Computed values

Calculations on a FeLiCl4(100) slab (space group I-4, no. 82) (8.4 Å film) with DFT (r2SCAN) yield a magnetization M of 0.8 Bohr magnetons per atom.